DFT results

MgPd₄O₈ (space group R-3m, rhombohedral) | MS-PBEl (remark: doubtful: the cells may differ in a second way, such as a distortion that only some of them made, so their differences needn't come from the stated change) | DOS within ~0.4 eV of E_F 0.610 states/eV per atom
Sr₃CaAg₈ (space group C2, monoclinic), at 1 GPa | BEEF-vdW | DOS within ~0.4 eV of E_F 0.393 states/eV per atom
Fe₂Pt₃Pd₇ (space group C2/m, monoclinic) | r2SCAN+rVV10 | DOS within ~0.4 eV of E_F 0.817 states/eV per atom | spin polarisation near the Fermi level -29.39 % | maximum atom-resolved spin moment 3.564 μB
Ta11NbCr4 (space group Pm-3m), -1% uniaxial strain along [111] | r²SCAN | DOS within ~0.4 eV of E_F 1.185 states/eV per atom | E_strained − E_unstrained 0.365 meV atom⁻¹ | axial stress under uniaxial loading (tensile positive) -0.801 GPa
TaMo₃Se₆Te₂ (space group P3m1, trigonal) | rev-vdW-DF2 | DOS within ~0.4 eV of E_F 0.291 states/eV per atom | spin polarisation near the Fermi level -1.61 % | maximum atom-resolved spin moment 0.174 μB
Cd3Zn3SeTe5 (space group P2/m), at 4.5 GPa | GGA-PBEsol | DOS within ~0.4 eV of E_F 0.362 states/eV per atom
FeCoAl₄O₈ (space group F-43m, cubic), on the lattice of CdCoAl4O8 | revTPSS | DOS within ~0.4 eV of E_F 0.254 states/eV per atom | spin polarisation near the Fermi level -99.99 % | maximum atom-resolved spin moment 3.518 μB
HfZrTi₂Te₈ (space group P2/m, monoclinic), -2.25% uniaxial strain along [100] | LDA | DOS within ~0.4 eV of E_F 0.456 states/eV per atom
Ba₂CoNi₃P₈ (space group P-4m2, tetragonal) | HLE17 | DOS within ~0.4 eV of E_F 0.464 states/eV per atom
Cu₆MoO₈ (space group Pm-3, cubic), -1.2% uniaxial strain along [110] | optB88-vdW | DOS within ~0.4 eV of E_F 0.729 states/eV per atom
Ta₄MoSSe₉ (space group R3m, rhombohedral), +1.2% biaxial strain in the (0001) plane | rVV10 | DOS within ~0.4 eV of E_F 0.568 states/eV per atom | E_strained − E_unstrained 3.781 meV atom⁻¹ | half-trace of the in-plane stress tensor (compression negative) 2.261 GPa
MnPt2 (space group Pnma) | r²SCAN | DOS within ~0.4 eV of E_F 0.528 states/eV per atom | maximum atom-resolved spin moment 3.959 μB
Co3AgPd2Sb6 (space group R-3) | AM05 | DOS within ~0.4 eV of E_F 0.646 states/eV per atom
Ti₂TaMo₅ (space group P4/mmm, tetragonal) | OFR2 | DOS within ~0.4 eV of E_F 1.074 states/eV per atom
MgRh4Al3 (space group I41/amd) | r²SCAN | DOS within ~0.4 eV of E_F 0.183 states/eV per atom | total energy with respect to the P4/mmm-ordered phase -0.420 meV atom⁻¹
pyrochlore Y₂V₂O₇, at 6 GPa | GGA-PBEsol (remark: doubtful) | DOS within ~0.4 eV of E_F 0.474 states/eV per atom
TaNb₃N₄ (space group P2₁/m, monoclinic) | GGA-PBEsol | DOS within ~0.4 eV of E_F 0.387 states/eV per atom
MgNi₂Si₂ (space group Cmcm, orthorhombic) | r2SCAN-L | DOS within ~0.4 eV of E_F 0.346 states/eV per atom
Nb₄Co₃Ni₃Ti₂ (space group Pm, monoclinic) | r²SCAN | DOS within ~0.4 eV of E_F 1.175 states/eV per atom
Ca8Ni3Pt (space group Pm) | r²SCAN | DOS within ~0.4 eV of E_F 0.707 states/eV per atom
AgZn₅ (space group I4/mcm, tetragonal) | HSEsol | DOS within ~0.4 eV of E_F 0.230 states/eV per atom
FeCo₂B (space group Pnma, orthorhombic) | r²SCAN | DOS within ~0.4 eV of E_F 0.686 states/eV per atom | spin polarisation near the Fermi level -59.86 % | maximum atom-resolved spin moment 2.747 μB
MgLu₂B₆ (space group P6/mmm, hexagonal), P6/mmm order with 67% unlike pairs | r²SCAN | DOS within ~0.4 eV of E_F 0.226 states/eV per atom
LiMgPdSn (space group P4₂22, tetragonal) | WC | DOS within ~0.4 eV of E_F 0.290 states/eV per atom
FeCo2Ni9 (space group P4/mmm), at 4 GPa | HSE | DOS within ~0.4 eV of E_F 0.295 states/eV per atom | spin polarisation near the Fermi level -29.55 % | maximum atom-resolved spin moment 3.497 μB
Ta3NbMo2 (space group I4/mmm), -0.5% biaxial strain in the (001) plane | AM05 | DOS within ~0.4 eV of E_F 1.001 states/eV per atom
FeMn₃Pt₃ (space group P1, triclinic) | HSE | DOS within ~0.4 eV of E_F 0.381 states/eV per atom | maximum atom-resolved spin moment 4.213 μB
Nb₆C₅P (space group P-31m, trigonal) | MS2 | DOS within ~0.4 eV of E_F 0.465 states/eV per atom
BiS (space group P-3m1), +2.4% shear strain between [1-100] and [0001] | r2SCAN+D3(BJ) (remark: doubtful) | DOS within ~0.4 eV of E_F 0.135 states/eV per atom
Nb₄GaC₃ (space group P6₃/mmc, hexagonal) | vdW-DF2 | DOS within ~0.4 eV of E_F 0.318 states/eV per atom
güggenite (MgCu₂O₃), -0.5% uniaxial strain along [100] | GGA-PBEsol (remark: doubtful: the average over energy may be far from the value at the Fermi level itself, and can even change the other way) | DOS within ~0.4 eV of E_F 0.356 states/eV per atom
Mg₂Sc₃MnS₈ (space group R-3m, rhombohedral) | LDA | DOS within ~0.4 eV of E_F 0.195 states/eV per atom | spin polarisation near the Fermi level 46.01 % | maximum atom-resolved spin moment 3.662 μB